Computed values

Task: estimate the DFT-r2SCAN result for silicon diffusion by exchange with a vacancy in hexagonal molybdenum monocarbide [P-6m2] (substituting for C, as a complex with a vacant C site).
Answer: net atomic charge of Si from Bader analysis, lowest-energy state 0.17 e, magnetic moment of Si in the lowest-energy state 0 μB, relaxation volume in the lowest-energy state 9.0 Å³, closest Si-Mo contact in the lowest-energy structure 2.31 Å and closest Si-C contact in the lowest-energy structure 2.82 Å

Q: What does r2SCAN on r2SCAN+rVV10 geometries give for a surface Si atom (bonded to 3 Si, and to O of the adsorbate; 2.0 Å below the adsorbate-free surface's top heavy atom) beside reacted N2O (turned into CH3N2O (with CH3 from the slab, on Si)) on Si(111), with one CH3 on each top Si atom (coverage 0.87 per nm²) (remark: other products may be lower)?
A: The Q_Bader of Si (ground state) is 0.56 e and the Bader atomic charge q(Si) in the core-hole final state, hole charge counted is -0.41 e.

Q: What does DFT-r2SCAN give for silicon-site beryllium next to carbon-site sulfur (Be_Si–S_C) in 4H-silicon carbide (4H polytype, charge 0, on the C site with 4 Si at 1.89 Å and the Si site with 4 C at 1.89 to 1.90 Å, atom: Si with 3 C at 1.84 Å and 1 S at 2.17 Å, 2.2 Å from the defect)?
A: The QTAIM atomic charge of Si in the ground state is 2.73 e and the shift in the QTAIM atomic charge of Si from its value in the defect-free crystal is -0.01 e.

Q: What does r2SCAN on r2SCAN+rVV10 geometries give for a surface Si atom (bonded to O, Si and Ge, and to C of the adsorbate; 1.5 Å below the adsorbate-free surface's top heavy atom) beside reacted CO (inserted into a surface Ge-Si bond) on Si0.5Ge0.5(100) passivated with OH on the Si end and H on the Ge end of every dimer, switching sides from one dimer to the next in the row (θ = 0.82 nm⁻²) (remark: one random arrangement of the alloy; other products may be lower)?
A: The Q_Bader of Si (ground state) is 1.52 e and the Bader atomic charge q(Si) in the core-hole final state, hole charge counted is 0.62 e.